Formula  Symmetry  Functional  Bulk modulus [GPa]
tetragonal Ti2Ru2In  P4/mbm  PET-OMat-S (machine-learned potential)  147